Computed values

Formula & Space group & Case & Functional & Remark & Result \\
\hline
NbMo$_{2}$Pt & P4$_{2}$/mmc & neutral Mo on the Pt site, 32-atom cell & r²SCAN & - & near-Fermi-level density of states (DOS, window half-width ≈ 0.4 eV) 0.987 states/eV per atom \\
ZrRhCuSi$_{2}$ & I$\bar{4}$m2 & neutral Cu vacancy defect, 25-atom cell & PBEsol & - & near-Fermi-level density of states (DOS, window half-width ≈ 0.4 eV) 0.482 states/eV per atom \\
Zr$_{6}$C$_{5}$ & C2/m & - & r2SCAN+SOC & - & near-Fermi-level density of states (DOS, window half-width ≈ 0.4 eV) 0.255 states/eV per atom \\
WSTe & F$\bar{4}$3m & Br-on-S substitution, 1 in 16 & PBEsol & - & near-Fermi-level density of states (DOS, window half-width ≈ 0.4 eV) 0.624 states/eV per atom \\
WMoRu5Co & Amm2 & neutral Ru vacancy (site 1 of 3), 32-atom cell & HSEsol & - & near-Fermi-level density of states (DOS, window half-width ≈ 0.4 eV) 0.629 states/eV per atom \\
Ga$_{4}$AlAsSb$_{4}$ & R3m & - & HSE06 & - & near-Fermi-level density of states (DOS, window half-width ≈ 0.4 eV) 0.030 states/eV per atom \\
TiNbWAl$_{5}$ & P4/mmm & Ga-on-Al substitution (next to 6 Al, 2 Nb, 2 Ti and 2 W), 1 in 20 & PBEsol & - & near-Fermi-level density of states (DOS, window half-width ≈ 0.4 eV) 0.583 states/eV per atom \\
Ba$_{2}$Au & I4/mcm & - & r²SCAN & - & near-Fermi-level density of states (DOS, window half-width ≈ 0.4 eV) 0.939 states/eV per atom \\
ScTaFe$_{4}$ & F$\bar{4}$3m & neutral Ta on the Sc site, 24-atom cell & SOGGA & - & near-Fermi-level density of states (DOS, window half-width ≈ 0.4 eV) 0.960 states/eV per atom; electron spin polarization in an energy window around E$_{F}$ -10.66 %; total spin magnetic moment of the cell 26.08 μB; maximum site-projected spin moment 1.898 μB \\
FeNi2W & P4/mmm & Mn substituting for Fe, 12.5% Mn & vdW-DF2 & - & near-Fermi-level density of states (DOS, window half-width ≈ 0.4 eV) 0.768 states/eV per atom \\
Y$_{2}$RhCoC & P4/mmm & - & r²SCAN & - & near-Fermi-level density of states (DOS, window half-width ≈ 0.4 eV) 0.600 states/eV per atom \\
Ti$_{3}$Ir$_{2}$Ge$_{3}$ & P$\bar{6}$2m & - & HSE06 & doubtful: the average over energy may be far from the value at the Fermi level itself, and can even change the other way & near-Fermi-level density of states (DOS, window half-width ≈ 0.4 eV) 0.480 states/eV per atom \\
A15 Ti$_{3}$Ir & - & Zn-on-Ti substitution, 4.17% Zn & PBEsol & - & near-Fermi-level density of states (DOS, window half-width ≈ 0.4 eV) 1.228 states/eV per atom \\
Ta$_{3}$NbC$_{2}$N$_{2}$ & P$\bar{6}$m2 & neutral C vacancy defect, 32-atom cell & r²SCAN & - & near-Fermi-level density of states (DOS, window half-width ≈ 0.4 eV) 0.430 states/eV per atom \\
Mg$_{4}$Ga$_{2}$N & I4$_{1}$/amd & neutral Mg vacancy defect (9-fold site), 28-atom cell & r²SCAN & - & near-Fermi-level density of states (DOS, window half-width ≈ 0.4 eV) 0.241 states/eV per atom \\
SrZn$_{4}$Ge$_{3}$ & P4/mmm & neutral Ge vacancy defect (5-fold site), 32-atom cell & PBEsol & - & near-Fermi-level density of states (DOS, window half-width ≈ 0.4 eV) 0.243 states/eV per atom \\